DFT results

Q: What does HSE06 give for Au2Ni [C2/m, No. 12] (external pressure of 8 GPa)?
A: The net magnetic moment μ is 0.30 μB per atom.